First-principles data

Calculations on a surface O atom (bonded to Hf, and to Zr of the adsorbate; 0.3 Å above the adsorbate-free surface's top heavy atom) beside the adsorbed product of the step O-H* + O-Zr(NMe2)3* → (O)2Zr(NMe2)2* + HNMe2 (earlier: Zr(NMe2)4 binds at O-H and loses NMe2 as HNMe2) on hydroxylated monoclinic HfO2(-111), with 2.3 terminal OH and 2.3 bridging OH per nm² (coverage 0.76 per nm²) with r2SCAN ΔSCF on r2SCAN+rVV10 geometries (remark: its lab check passed, but had no case like this; the product may have lower forms) yield an O 1s binding energy (referenced to the vacuum level of the adsorbate-free surface, calibrated to one measured line) of 534.03 eV, a binding energy offset of the oxygen 1s photoemission peak from the substrate's own peak of -1.17 eV, an O 1s XPS shift due to initial-state effects, measured from the substrate's own peak of -1.17 eV and a final-state term of ΔEB(O 1s) relative to the substrate peak of 0.00 eV.